DFT results

When a TiN(110)/Pca2_1-Hf0.5Zr0.5O2(001)/TiN(110) heterostructure under short-circuit boundary conditions (8-cation-layer ordered-alloy film, NaCl-type TiN coherently strained to it, single domain, atomically abrupt interfaces, cubic fluorite as the polarization reference) is calculated with r²SCAN+rVV10 (remark: this method missed its lab check; includes any change in the interface's bonding), the change in the electron barrier on polarization switching (pointing away from the electrode minus toward it) is 1.41 eV and the effective screening length is 0.172 Å.
When a shorted capacitor of polar (Pca21) ZrO2 (001) between Mo(110) electrodes (8 cation planes thick, bcc Mo strained to fit the film, abrupt single-domain model, polarization counted from cubic fluorite, with 1/2 N added for each outermost cation at its top interface, at the bottom electrode) is calculated with TASK on r²SCAN+rVV10 geometries (remark: the same calculation in r2SCAN+rVV10 missed its lab check; includes any change in the interface's bonding), the change in the electron barrier on polarization switching (pointing away from the electrode minus toward it) is -0.09 eV.
We ran RPBE on r²SCAN+rVV10 geometries on a shorted capacitor of wurtzite Al0.67Sc0.33N (0001) between Mo(110) electrodes (8 cation planes thick, ordered alloy with zigzag chains of the rarer cation, bcc Mo strained to fit the film, abrupt single-domain model, with Al in place of the metal of the electrode's first plane at its top interface, at the bottom electrode) (remark: the same calculation in r2SCAN+rVV10 missed its lab check; an electrode reconstructed; includes any change in the interface's bonding) and found that its change in the electron barrier on polarization switching (pointing away from the electrode minus toward it) is -0.40 eV.
We ran PBEsol with a finer k-mesh on r²SCAN+rVV10 geometries on a shorted capacitor of polar (Pca21) Hf0.5Zr0.5O2 (001) between W(110) electrodes (8 cation planes thick, ordered alloy, bcc W strained to fit the film, abrupt single-domain model, polarization counted from cubic fluorite) (remark: the same calculation in r2SCAN+rVV10 missed its lab check; includes any change in the interface's bonding) and found that its change in the electron barrier on polarization switching (pointing away from the electrode minus toward it) is -0.44 eV.